DFT (PBEsol) predicts that La2AlTe (P4/mmm) has a ΔHf of -0.8 eV atom⁻¹. PBE0-1/3 predicts that AgCuCdGeS4 (I-4) has a theoretical energy gap of 3.0 eV.